{"compound": "HfNiSi", "space_group": "Pnma", "method": "r2SCAN+SOC", "remark": "The undoped crystal's own electrons and holes change the coefficient by 10 μV/K or more up to 10²⁰ per cm³ at 300 K, up to 10²¹ at 600 K and up to 10²¹ at 900 K, and the second set's often at heavier doping and lower temperature too. Those values, of which some even have their sign reversed, hang on the overlap, and on giving electrons and holes the same relaxation time. HSE06 gives these bands no gap", "intrinsic charge-carrier density (n_i, 300 K) [cm^-3]": 1.9e+20, "intrinsic charge-carrier density (n_i, 600 K) [cm^-3]": 3.7e+20, "intrinsic charge-carrier density (n_i, 900 K) [cm^-3]": 6.8e+20}
{"compound": "W2MoSe4S2", "space_group": "P3m1", "method": "r2SCAN+SOC", "remark": "The undoped crystal's own electrons and holes change the coefficient by 10 μV/K or more up to 10¹⁸ per cm³ at 600 K and up to 10¹⁹ at 900 K, and the second set's often at heavier doping and lower temperature too. Those values, of which some even have their sign reversed, hang on the gap, and on giving electrons and holes the same relaxation time. r2SCAN usually makes a gap too narrow. HSE06 gives these bands a gap of 0.84 eV", "intrinsic charge-carrier density (n_i, 300 K) [cm^-3]": 1.2e+14, "intrinsic charge-carrier density (n_i, 600 K) [cm^-3]": 1.3e+17, "intrinsic charge-carrier density (n_i, 900 K) [cm^-3]": 1.8e+18}
{"compound": "C3 Ca3 Se1", "space_group": "P-6m2, hexagonal", "method": "r2SCAN+SOC", "intrinsic charge-carrier density (n_i, 900 K) [cm^-3]": 4.3e+16}
{"compound": "copper cadmium gallium sulfide (CuCdGaS3)", "space_group": "Cm, monoclinic", "method": "HSE06+SOC", "intrinsic charge-carrier density (n_i, 900 K) [cm^-3]": 6.7e+15}
{"compound": "Ca2 Ga1 Ge1 P1", "space_group": "P21/m, monoclinic", "method": "r2SCAN+SOC", "remark": "The undoped crystal's own electrons and holes change the coefficient by 10 μV/K or more up to 10¹⁹ per cm³ at 300 K, up to 10¹⁹ at 600 K and up to 10²⁰ at 900 K, and the second set's often at heavier doping and lower temperature too. Those values hang on the gap, and on giving electrons and holes the same relaxation time. r2SCAN usually makes a gap too narrow. HSE06 gives these bands a gap of 0.34 eV", "intrinsic charge-carrier density (n_i, 300 K) [cm^-3]": 3.3e+18, "intrinsic charge-carrier density (n_i, 600 K) [cm^-3]": 2.1e+19, "intrinsic charge-carrier density (n_i, 900 K) [cm^-3]": 5.3e+19}
{"compound": "zinc oxide (ZnO)", "space_group": "F-43m, cubic", "method": "r2SCAN+SOC", "remark": "The undoped crystal's own electrons and holes change the coefficient by 10 μV/K or more up to 10¹⁸ per cm³ at 900 K, and the second set's often at heavier doping and lower temperature too. Those values hang on the gap, and on giving electrons and holes the same relaxation time. r2SCAN usually makes a gap too narrow. HSE06 gives these bands a gap of 2.39 eV", "intrinsic charge-carrier density (n_i, 600 K) [cm^-3]": 1.1e+15, "intrinsic charge-carrier density (n_i, 900 K) [cm^-3]": 8e+16}
{"compound": "SbSe", "space_group": "Imm2", "method": "r2SCAN+SOC", "remark": "The undoped crystal's own electrons and holes change the coefficient by 10 μV/K or more up to 10²⁰ per cm³ at 300 K, up to 10²⁰ at 600 K and up to 10²⁰ at 900 K, and the second set's often at heavier doping and lower temperature too. Those values, of which some even have their sign reversed, hang on the overlap, and on giving electrons and holes the same relaxation time. r2SCAN can close a real gap. HSE06 gives these bands a gap of 0.02 eV", "intrinsic charge-carrier density (n_i, 300 K) [cm^-3]": 1.8e+19, "intrinsic charge-carrier density (n_i, 600 K) [cm^-3]": 4.4e+19, "intrinsic charge-carrier density (n_i, 900 K) [cm^-3]": 8.7e+19}
{"compound": "lanthanum silver fluoride (LaAg5F8)", "space_group": "I-4m2, tetragonal", "method": "r2SCAN+SOC", "remark": "The undoped crystal's own electrons and holes change the coefficient by 10 μV/K or more up to 10¹⁹ per cm³ at 900 K, and the second set's often at heavier doping and lower temperature too. Those values hang on the gap, and on giving electrons and holes the same relaxation time. r2SCAN usually makes a gap too narrow. HSE06 gives these bands a gap of 2.62 eV; The holes are so heavy that they may hop rather than move in bands, which the calculation assumes", "intrinsic charge-carrier density (n_i, 900 K) [cm^-3]": 1.7e+17}
{"compound": "intermetallic Sr3Sc2Bi4", "space_group": "C2/m, monoclinic", "method": "HSE06+SOC", "intrinsic charge-carrier density (n_i, 300 K) [cm^-3]": 5.3e+15, "intrinsic charge-carrier density (n_i, 600 K) [cm^-3]": 2.1e+18, "intrinsic charge-carrier density (n_i, 900 K) [cm^-3]": 1.9e+19}
{"compound": "copper scandium sulfide (CuScS2)", "space_group": "P3m1, trigonal", "method": "HSE06+SOC", "intrinsic charge-carrier density (n_i, 900 K) [cm^-3]": 2.1e+15}
{"compound": "bismuth scandium selenide (BiScSe3)", "space_group": "P21/m, monoclinic", "method": "r2SCAN+SOC", "remark": "The undoped crystal's own electrons and holes change the coefficient by 10 μV/K or more up to 10¹⁸ per cm³ at 600 K and up to 10¹⁹ at 900 K, and the second set's often at heavier doping and lower temperature too. Those values hang on the gap, and on giving electrons and holes the same relaxation time. r2SCAN usually makes a gap too narrow. HSE06 gives these bands a gap of 0.84 eV", "intrinsic charge-carrier density (n_i, 300 K) [cm^-3]": 1e+14, "intrinsic charge-carrier density (n_i, 600 K) [cm^-3]": 1.3e+17, "intrinsic charge-carrier density (n_i, 900 K) [cm^-3]": 2.1e+18}
{"compound": "S2 Sb2 Se1", "space_group": "R-3m, rhombohedral", "method": "HSE06+SOC", "intrinsic charge-carrier density (n_i, 600 K) [cm^-3]": 3e+16, "intrinsic charge-carrier density (n_i, 900 K) [cm^-3]": 7.9e+17}
{"compound": "beryllium cadmium tin arsenide (BeCdSn2As4)", "space_group": "I-42m, tetragonal", "method": "HSE06+SOC", "intrinsic charge-carrier density (n_i, 300 K) [cm^-3]": 3.8e+13, "intrinsic charge-carrier density (n_i, 600 K) [cm^-3]": 5e+16, "intrinsic charge-carrier density (n_i, 900 K) [cm^-3]": 7.7e+17}
{"compound": "CdGaPS", "space_group": "R3m", "method": "r2SCAN+SOC", "intrinsic charge-carrier density (n_i, 900 K) [cm^-3]": 7.4e+14}
{"compound": "barium lanthanum copper selenide (BaLaCuSe3)", "space_group": "Cmcm, orthorhombic", "method": "r2SCAN+SOC", "intrinsic charge-carrier density (n_i, 900 K) [cm^-3]": 2.1e+16}
{"compound": "scandium tantalum cobalt antimonide (ScTaCo2Sb2)", "space_group": "Pmn21, orthorhombic", "method": "r2SCAN+SOC", "remark": "The undoped crystal's own electrons and holes change the coefficient by 10 μV/K or more up to 10¹⁹ per cm³ at 900 K, and the second set's often at heavier doping and lower temperature too. Those values hang on the gap, and on giving electrons and holes the same relaxation time. HSE06 gives these bands a gap of 1.21 eV", "intrinsic charge-carrier density (n_i, 600 K) [cm^-3]": 2.7e+16, "intrinsic charge-carrier density (n_i, 900 K) [cm^-3]": 1.3e+18}